Computed values

La3BN4 [R-3c, #167], against: water / DD-RSH-CAM / calculated band gap by DD-RSH-CAM 2.21 eV